According to r2SCAN, tetragonal Ba2Pd (No. 141) has a wavelength of the reflectance dip of 440 nm and a dip reflectivity R_dip of 26 %.

At the r²SCAN+rVV10 level, orthorhombic MgTe2 (No. 58) shows a ratio of bulk to shear moduli (K/G) of 2.10, a P-wave velocity V_P of 3.67 km/s, a transverse sound velocity of 1.98 km/s, an average acoustic velocity of 2.21 km/s, a T_Debye of 212 K and a minimum lattice contribution to the thermal conductivity of 0.44 W/m-K.

According to r²SCAN+U+rVV10, monoclinic Cu(HSeO3)2·2H2O (No. 14) has a volume per atom of 10 Å³/atom.

According to r2SCAN, trigonal CaVAsO6 (No. 163) has a mean Bader charge on calcium atoms of 1.68 e, a mean Bader charge on vanadium atoms of 2.38 e, a mean Bader charge on arsenic atoms of 2.90 e and a mean Bader charge on oxygen atoms of -1.16 e.

At the r²SCAN+U level, monoclinic La2CuPtO6 (No. 12) shows a 5d-projected electron count per La site in the occupied bands of 1.1, an occupied La 5d band center relative to the valence band maximum of -3.25 eV, a 4f-projected electron count per La site in the occupied bands of 0.2, an occupied La 4f band center relative to the valence band maximum of -2.39 eV, a 3d-projected electron count per Cu site in the occupied bands of 9.2 and an occupied Cu 3d band center relative to the valence band maximum of -3.85 eV.

At the r²SCAN+rVV10 level, monoclinic CrTeS4 (No. 10) shows an elastic stiffness C46 of -5.0 GPa.

At the HSE06 level, rhombohedral PdCrF6 (No. 148) shows a theoretical direct gap E_g^dir of 2.42 eV.

According to r²SCAN+U shifted to the HSE06 gap, orthorhombic FePO4 (No. 33) has a direct absorption edge (α = 1 μm⁻¹) of 4.38 eV, a theoretical absorption onset relative to the band gap of 0.00 eV, a direct absorption edge (α = 10 μm⁻¹) of 4.49 eV, a direct absorption coefficient at 589 nm of 0.00 per μm and an ideal PCE at 0.5 μm absorber thickness (direct transitions only) of 0.0 %.

According to r²SCAN+U, monoclinic CoMnSeO6 (No. 15) has an effective hole mass along a direction tilted 2° from the c axis of 2.2 m₀, a m_h* along b of 3.5 m₀ and a hole effective mass at 2 degrees from the direction perpendicular to the bc plane of 6.1 m₀.

At the r²SCAN+U level, monoclinic HfV3O9 (No. 9) shows a mean Bader charge on hafnium atoms of 2.80 e, a mean Bader charge on vanadium atoms of 2.29 e and a mean Bader charge on oxygen atoms of -1.07 e.

At the r2SCAN level, orthorhombic PdAu2Al2 (No. 36) (remark: metallic, and in good metals electrons carry most of the heat) shows a ratio of bulk to shear moduli (K/G) of 4.04, a P-wave velocity V_P of 3.97 km/s, a transverse sound velocity of 1.71 km/s, an average acoustic velocity of 1.94 km/s, a T_Debye of 229 K and a minimum lattice contribution to the thermal conductivity of 0.65 W/m-K.

According to r2SCAN, rhombohedral Ca3Cd(CO3)4 (No. 155) has a mean Bader charge on calcium atoms of 1.66 e, a mean Bader charge on cadmium atoms of 1.44 e, a mean Bader charge on carbon atoms of 2.37 e and a mean Bader charge on oxygen atoms of -1.33 e.